1. orthorhombic ScAgSe₂(100) surface (P2₁2₁2₁), 9.9 Å thick: DFT-PBEsol ionization energy 5.25 eV
2. rhombohedral SrTl₂O₂ (R-3m): rVV10 theoretical widest gap near the Fermi level 1.496 eV, theoretical gap between filled and empty levels 1.496 eV
3. Pd3Au4Cu (C2/m), (010) surface, 10.0 Å film: DFT-PBEsol work function 5.29 eV
4. FeCo2Ga (Fm-3m), Nb substituting for Ga, 1 in 8: DFT (LDA) density of states within about 0.4 eV of the Fermi level 0.871 states/eV per atom, spin polarisation near the Fermi level -46.85 %, net spin moment of the cell 40.38 μB, largest spin moment on one atom 2.742 μB
5. Ag2CdAlTe4 (C2): DFT-r2SCAN theoretical band gap 0.00 eV
6. tetragonal TiTa₃ (P4/mmm), neutral Va_Ti center, supercell of 32 atoms, under titanium-rich conditions: DFT-r2SCAN defect formation energy 2.18 eV
7. ThCr2Si2-type SrCo₂Si₂, neutral Va_Co center, 25-atom supercell, referenced to the pure elements: GAM (remark: doubtful: it relaxed to a cell whose proportions differ from the given one's by over 8%) defect formation energy 1.14 eV
8. tetragonal La₈SiGe₅ (I-4), neutral Hᵢ center, 28-atom supercell, referenced to the pure elements: DFT-HSE06 (remark: doubtful: it includes the strain energy of another functional's geometry) defect formation energy -0.05 eV
9. hexagonal KPbBi (P6₃mc): PET-OMAD-S (machine-learned potential) bulk modulus 18 GPa
10. triclinic MnBiAsO₅ (P-1), Cr_Mn center, sublattice concentration 1/4: HISS theoretical gap between filled and empty levels 3.462 eV, net spin moment of the cell 1 μB, largest spin moment on one atom 4.421 μB
11. tetragonal Fr₂SnI₄(100) surface (I4/mmm), 12.3 Å thick: r2SCAN+SOC (remark: doubtful: it includes the strain energy of another functional's geometry) surface energy 0.06 J/m2
12. tetragonal RbMnCl₂Br (I4/mcm), neutral Br_Mn center, 40-atom supercell, referenced to the pure elements: DFT-HSE06 (remark: doubtful: it includes the strain energy of another functional's geometry) defect formation energy 6.70 eV
13. Hf2CSi (P63/mmc), Ga substituting for Si, 1 in 8: DFT-PBEsol density of states within about 0.4 eV of the Fermi level 0.326 states/eV per atom
14. tetragonal SrPtZn(100) surface (P4/nmm), 4.3 Å thick: GAM work function 2.68 eV
15. tetragonal Cd₂OSe(110) surface (I-42d), 7.9 Å thick: vdW-DF3-opt2 (remark: doubtful: it includes the strain energy of another functional's geometry) surface energy 0.59 J/m2
16. hexagonal Yb₂Ni₁₂P₇ (P-6), Se_P center (3-fold site), sublattice concentration 1/14: DFT-r2SCAN lattice constant a 9.058 Å, lattice constant c 3.618 Å, mean distance from the doped site to its 3 nearest neighbours 2.259 Å, change in volume per atom 1.352 %
17. LaIrO4 (P21/c): MACE-MPA-0 (machine-learned potential) energy of formation -2.05 eV/atom
18. tetragonal ScHfSn(100) surface (P4/nmm), 12.5 Å thick: DFT-r2SCAN theoretical band gap 0.00 eV
19. Ga3BN3P (P3m1), (11-20) surface, 6.4 Å film: DFT-r2SCAN electron affinity 3.87 eV
20. LuF3 (Pm-3m), neutral F interstitial, 32-atom cell, Lu-rich: DFT-r2SCAN defect formation energy 6.10 eV
21. tetragonal Sc₄Ge₂O (I4/mmm): DFT (LDA) density of states within about 0.4 eV of the Fermi level 0.784 states/eV per atom
22. hexagonal Ti₂PdN (P6₃/mmc), neutral Va_N center, 32-atom supercell, referenced to the pure elements: DFT-PBEsol defect formation energy 4.27 eV
23. Sc4ZnC2Bi (P-6m2): TASK density of states within about 0.2 eV of the Fermi level 0.465 states/eV per atom
24. dehydroxylated pyrophyllite (Al₂Si₄O₁₁): rev-vdW-DF2 (remark: doubtful) hole mass (harmonic mean over directions) 4.040 m_e
25. tetragonal SrGa₂Al₆ (P4/mmm), neutral Al_Ga center, supercell size: 36 atoms: DFT-r2SCAN mean outward shift of the defect site's first shell of neighbours 0.007 Å, largest shift of a host atom 0.023 Å
26. K2AgCoH6 (P-3m1), neutral H vacancy, 30-atom cell: DFT-HSE06 theoretical widest gap near the Fermi level 2.150 eV, theoretical gap between filled and empty levels 2.150 eV, net spin moment of the cell 1 μB, largest spin moment on one atom 0.692 μB
27. In2Ga3P5 (C2), neutral Ga-on-In antisite, 30-atom cell: HSE12 theoretical widest gap near the Fermi level 2.365 eV, theoretical gap between filled and empty levels 2.365 eV; vs experiment: Ga0.6In0.4P (alloy, F-43m): optical gap = 1.85 eV (approximate, 3.5-4 nm film made by ion implantation on GaP(111), optical absorption)
28. rhombohedral BaSi₂ (barium disilicide) (R-3m), Ga_Si center (site 2 of 2), sublattice concentration 1/16: DFT-PBEsol substitution energy -0.06 eV
29. monoclinic KCdFCl₂ (P2₁/m): DFT-PBEsol mean electron mass 0.48 m_e
30. ScAlN2, (001) film, about 8 Å thick ({100} on the underlying cubic axes), with Y for the outermost Sc: DFT-PBEsol ionization energy 1.20 eV
31. In₄AlGa₃S₆Se₂, ultrathin sheet: PET-OMat-S (machine-learned potential) energy of formation -0.61 eV/atom
32. Cu4ZnHgGe2Se6Te2 (Amm2): MN15 (remark: doubtful: it includes the strain energy of another functional's geometry) energy of mixing from Cu2HgGeSe3Te and Cu2ZnGeSe3Te in the Amm2 structure 8.386 meV/atom